Computed values

K2PbSeSO8 (R3m) by HSE => E_form -1.5 eV per atom
Zr4PdAg (I422) by PET-OMAD-S (machine-learned potential) (remark: without LO-TO splitting) => highest phonon wavenumber at q = 0 (without LO–TO splitting) 257 cm^-1
Zr2TiCu (P4/mmm) by PET-OMat-S (machine-learned potential) => softest optical mode frequency at q = 0 (negative if unstable) 117.6 cm^-1
Zn3Sb6Se2S (Cm) by B3LYP => calculated bandgap 1.1 eV
SrSnHgO2Br2 (Cm) by r²SCAN => m_e* 0.86 m_e
YScLu4Ta2O14 (C2/m) by HSE => volume 13 A^3/atom
Zr3Zn (Pmmm) by GGA-PBEsol => B_0 101 GPa
Ag2GeS3 (Cc), -0.5% biaxial strain in the (010) plane by GGA-PBEsol (remark: without LO-TO splitting) => highest phonon wavenumber at q = 0 (without LO–TO splitting) 403 cm^-1